DFT results

Q: What does LDA give for Sr-doped rocksalt ZnO with 16.7% of the cation sites substituted (relaxed lattice parameters and positions (zero stress), one Zn40Sr8O48 SQS, no configurational averaging) (remark: not checked against measurements)?
A: The lattice constant a is 4.421 Å.

Task: estimate the CCSD(T)//ωB97X-D3(BJ) result for the reaction CH2(SiCl3)2(g) → SiCl3CH2(g) + SiCl3(g) (parent molecule: bis(trichlorosilyl)methane) (remark: not checked against measurements).
Answer: bond dissociation energy D_0 3.99 eV

Task: estimate the PBEsol result for an interstitial F atom in zinc-blende GaP (space group F-43m, no. 216) (in the most stable geometry along its diffusion pathway) (remark: not checked against measurements).
Answer: relaxation volume in charge state -1 with the Fermi level at the valence band maximum 6.3 Å³ and relaxation volume (charge state -1, electron reservoir at the CBM) 9.7 Å³

Task: estimate the r2SCAN ΔSCF result for a metal with a share of the trapped electrons at interstitial H (charge -1; with two electrons trapped on metals) in non-crystalline In–Ga–Zn oxide with [In]:[Ga]:[Zn] = 1:1:2 (remark: not checked against measurements; a learned potential made the glass; without the cell's charged background, about 0.2 eV higher per unit of positive charge; some sites may ionize in a larger cell; some sites include a lasting rearrangement of the glass; most sites are probably less stable than at charge +1).
Answer: Zn 2p BE shift vs. the defect-free film's Zn mean (average of 8 Zn sites) 0.06 eV, ΔE_B(Zn 2p) relative to the Zn average in the defect-free film (minimum of 8 Zn sites) -0.24 eV and Zn 2p chemical shift with respect to the average Zn 2p binding energy in the defect-free film, highest of 8 sites where that atom is zinc 0.31 eV

Task: estimate the r2SCAN+rVV10 result for a shorted capacitor of polar (Pca21) Hf0.5Zr0.5O2 (001) between Al(110) electrodes (8 cation planes thick, ordered alloy, fcc Al strained to fit the film, abrupt single-domain model, polarization counted from cubic fluorite, at the interface that the polarization points toward) (remark: not checked against measurements; the electrode is strained by up to 6.9%; an electrode reconstructed).
Answer: number of contacts per unit area between film O and electrode Al atoms 10.1 per nm², minimum d(O–Al) across the interface (film O, electrode Al) 1.83 Å, ⟨d⟩ of O(film)–Al(electrode) contacts 1.86 Å, number of contacts per unit area between film Zr and electrode Al atoms 13.9 per nm², minimum d(Zr–Al) across the interface (film Zr, electrode Al) 2.83 Å and ⟨d⟩ of Zr(film)–Al(electrode) contacts 3.06 Å

Q: What does r2SCAN+rVV10 give for BCl3 on clean NiSi(010) (Pnma setting, b the shortest axis) (0.89 intact molecules per nm²) (remark: the thin slab distorts; the surface is metastable, as it has a lower form; at best metastable, as a reacted form is lower in r2SCAN+rVV10)?
A: The E_def(surface) is 0.26 eV, the molecular deformation energy on adsorption is 2.53 eV, the adsorbate-surface interaction energy E_int at the adsorbed geometry is -4.43 eV, the adsorption energy contribution from nonlocal vdW correlation is -0.42 eV, the ΔZPE_ads is 0.00 eV and the highest harmonic wavenumber of the adsorbate is 794 cm⁻¹.

Q: What does rev-vdW-DF2 give for CH2C(C)O adsorbed on Rh(111)?
A: The smallest bond length between C of the adsorbate and Rh of the surface is 1.92 Å, the smallest bond length between O of the adsorbate and Rh of the surface is 2.10 Å, the longest carbon-carbon bond length in the adsorbate is 1.48 Å, the internal C-H bond length of the adsorbate is 1.09 Å and the internal C-O bond length of the adsorbate is 1.32 Å.

Q: What does a collision-limit estimate on ωB97M(2)//PBE0-D3(BJ) give for the gas-phase reaction AlH2(NMe2) → AlH(NMe2) + H (remark: not checked against measurements)?
A: The log10(k∞,max/s⁻¹) at 200 °C is -22.9, the log10(k∞,max/s⁻¹) at 300 °C is -15.9 and the log10(k∞,max/s⁻¹) at 400 °C is -11.0.